## amorphous InGaZnO4 (cooled at 3 K/ps), O atom (bonded to 1 In, 1 Ga and 2 Zn; 2.82 Å from the defect) (the lower in coupling of 2 such) at an O vacancy with one H 3.7 Å away (charge -1; as H on metal; the missing O was bonded to 1 In, 1 Ga and 2 Zn; the metals nearest to the vacant site are Ga at 1.2 Å, Ga at 1.7 Å, Ga at 2.8 Å, Zn at 3.0 Å and In at 3.3 Å)
DFT-r2SCAN results
remark: such values missed their lab check; a learned potential made the glass; it may ionize in a larger cell; metals trap two of the electrons, and in HSE06 such forms are almost never as stable as charge +1; the sign means little, as η is near 1
NQCC C_Q for ¹⁷O: -1.35 MHz
electric field gradient asymmetry parameter: 1

## hydroxylated rutile SnO2(110), with 4.7 terminal OH and 4.7 bridging OH per nm², In atom (in CH3In; bonded to C, and to 4 O of the surface) of the adsorbed product of the step O-H* + O-InMe2* → (O)2InMe* + CH4 (earlier: InMe3 binds at O-H and loses Me as CH4), coverage 0.78 per nm²
r2SCAN ΔSCF on r2SCAN+rVV10 geometries results
remark: not checked against measurements; the product may have lower forms
ΔCEBE(In 3d5/2) relative to In bonded to 3 C in gas-phase InMe3: -0.16 eV
initial-state contribution to the In 3d5/2 core-level shift relative to In bonded to 3 C in gaseous InMe3: 0.95 eV
screening contribution to the In 3d5/2 binding-energy shift relative to gas-phase TMIn (In bonded to 3 C): -1.11 eV

## Ru [P6₃/mmc, #194], Ag randomly substituted for Ru, c = 3.1/100 per lattice site, no phonons, direction-averaged
LDA + Kubo-Greenwood on PBEsol geometries results
ρ_res: 12.0 μΩ cm
residual resistivity per unit defect concentration: 3.8 μΩ cm per % of sites

## hexagonal close-packed Ti, V_Ti-Ni_Ti complex, lowest-energy structure on the migration pathway
DFT-PBEsol results
site-projected magnetic moment at the solute, μ_solute: 0.0 Bohr magnetons
change in total magnetic moment due to the defect: 0.0 Bohr magnetons